Q: What does DFT-r2SCAN give for NiLuBC (P4/nmm)?
A: The cell length a is 3.477 angstrom and the lattice constant c is 7.510 angstrom.

Q: What does CCSD(T)//ωB97X-D3(BJ) give for the gas-phase ion-pair formation e⁻ + SnMeBr3 → SnMeBr2⁺ + Br⁻ + e⁻ (remark: not checked against measurements)?
A: The thermodynamic threshold energy at 0 K is 7.52 eV.

Q: What does LAK with a full core hole on r²SCAN geometries give for an O atom (neighbours Ga at 1.88 Å (which has 4 O), Ga at 1.89 Å (3 O), Ga at 1.92 Å (4 O); 3.01 Å from the defect) at an O vacancy (charge 0; the missing O was bonded to 1 In and 2 Ga; nearest metals Ga at 1.7 Å, In at 1.9 Å, Ga at 2.4 Å, In at 3.3 Å and Ga at 3.4 Å) in amorphous InGaZnO4 (cooled at 3 K/ps) (remark: such values missed their lab check; a learned potential made the glass)?
A: The O K-edge NEXAFS onset shift referenced to the same atom without the defect is -0.27 eV and the O K-edge absorption centroid shift relative to the same atom without the defect is 0.37 eV.

Q: What does DFT-r2SCAN give for oxygen vacancy near the a-HfO2/a-In2O3 interface (1.3 Å into the amorphous In2O3 from interface 1, total charge +2, reaction: H in the O vacancy + H on a nearby anion → the vacancy + H2) (remark: one path at one site in one model; the reactants have a lower arrangement; only H's modes are counted; not checked against measurements)?
A: The ZPE(TS) − ZPE(initial state), H isotope is -0.134 eV, the zero-point energy contribution to the forward reaction barrier for deuterium is -0.095 eV, the ZPE correction to the reverse activation energy (H) is -0.080 eV, the ΔZPE‡_rev (D) is -0.057 eV, the zero-point energy correction to the reaction energy, with hydrogen is -0.054 eV and the ZPE correction to the reaction energy (D) is -0.038 eV.

Q: What does TASK give for a near-interface Si vacancy at SiO2 on Si(001) (model 3) (d = 8.8 Å into Si from interface 2, 4 bonded Si neighbours) (remark: one site in one model; one charge is only metastable; the same calculation in HSE06 missed its lab check)?
A: The defect level (+2/+1) above E_V of silicon is -0.45 eV and the defect level (+1/0) above E_V of silicon is -0.17 eV.

Task: estimate the ωB97M(2)//PBE0-D3(BJ) result for the gas-phase reaction [WOF4]2 → 2 WOF4 (remark: not checked against measurements).
Answer: ΔH_diss at 298 K 70.3 kJ/mol

Task: estimate the DFT-PBEsol result for Zn2La (Imma) (r²SCAN geometry, a < c < b setting).
Answer: mean Fermi velocity v_F 3.79 ×10⁵ m/s

Task: estimate the r²SCAN + Boltzmann transport with a constant mean free path result for AuSrSi3 (I4mm) (DFT-r2SCAN optimised crystal structure) (remark: this method missed its lab check; so anisotropic that a polycrystal's value can lie far from the mean).
Answer: apparent charge-carrier density from the modulus of the mean Hall constant at 295 K 0.797 ×10²² cm⁻³ and Hall mobility at 295 K divided by the mean free path in nm 4.30 cm² V⁻¹ s⁻¹

Q: What does r²SCAN+rVV10//rev-vdW-DF2 give for cyclo[CH2CH2CHCHCH]* decomposition to adsorbed cyclopentadiene and adsorbed atomic hydrogen on Si-terminated NiSi2(111) (remark: not checked against measurements)?
A: The reaction energy with each species adsorbed separately is 0.09 eV.

Task: estimate the optB86b-vdW result for a bilayer of α-In2Se3 (fourfold side down) on α-In2Se3 (fourfold side up) midway between AcBbA BcCaB and AcBbA CaAbC stacking (0.5 GPa out-of-plane compression, bottom-to-top site notation, anions capitalized) (remark: not checked against measurements; a layer's own planes slip at some shifts, so it may keep its form only by symmetry; sensitive to the choice of valence shells).
Answer: energy (enthalpy) relative to AcBbA BcCaB stacking 27.01 meV per unit cell and vertical distance between the nearest atomic planes of adjacent layers 3.071 angstrom

Q: What does ωB97M-V//ωB97X-D3(BJ) give for gaseous Zr(OMe)3(SMe) (name: (methanethiolato)trimethoxozirconium) (remark: the ion is at best metastable)?
A: The weight of Zr-centered 4d orbitals in the relaxed anion's excess-electron orbital is 61 %, the weight of Zr-centered 5s orbitals in the relaxed anion's excess-electron orbital is 27 % and the RMS orbital radius of the additional electron in the relaxed negative ion is 1.9 angstrom.

Task: estimate the LAK on r²SCAN geometries result for an O atom (bonded to 3 In and 1 Zn; 3.24 Å from the defect) at an O vacancy holding one H (charge +1; as H on metal; the missing O was bonded to 3 In and 1 Zn; nearest metals Zn at 1.8 Å, In at 2.2 Å, In at 2.3 Å, In at 2.5 Å and In at 3.6 Å) in amorphous mixed oxide of indium, gallium and zinc in the atomic proportions 5:1:3 (remark: such values missed their lab check; a learned potential made the glass).
Answer: oxygen-17 quadrupolar coupling C_Q -2.39 MHz

Task: estimate the r²SCAN+rVV10 result for polar orthorhombic (Pca21) HfO2 with Al on 3.12% of the cation sites and Ta on 3.12% of the cation sites (stress-free, one quasi-random Hf30AlTaO64 cell, single domain, axis 1 the long one and 3 along the polarization as counted from fluorite) (remark: not checked against measurements).
Answer: stress-form piezoelectric constant (e33) -1.48 C/m², stress-form piezoelectric constant (e31) -1.97 C/m², stress-form piezoelectric constant (e32) -1.58 C/m², stress-form piezoelectric constant (e15) -0.32 C/m² and stress-form piezoelectric constant (e24) 0.63 C/m²

Task: estimate the PBE0-D3(BJ)//ωB97X-D3(BJ) result for the gas-phase dissociative electron attachment e⁻ + Zn(OH)(acac) → Zn(OH)⁻ + acac (acac: acetylacetonato) (remark: not checked against measurements).
Answer: thermodynamic threshold energy at 0 K 2.52 eV

Q: What does DD-r²SCAN give for the Sn_Hf-V_O associate in monoclinic HfO2 (P21/c) (lowest-energy structure taken separately for each charge) (remark: not checked against measurements)?
A: The (0/-) CTL above the VBM is 5.24 eV, the d(E_T − E_V)/dp, 0/-1 level is 46 meV/GPa and the d(E_C − E_T)/dp, 0/-1 level is -38 meV/GPa.

Q: What does DD-RSH-CAM give for interstitial C in Pb2ZrTiO6 (R3m) (remark: a lower state may be missing; this method missed its lab check)?
A: The (4+/2-) CTL above the VBM is 3.00 eV and the (4+/2-) CTL below the CBM is 1.39 eV.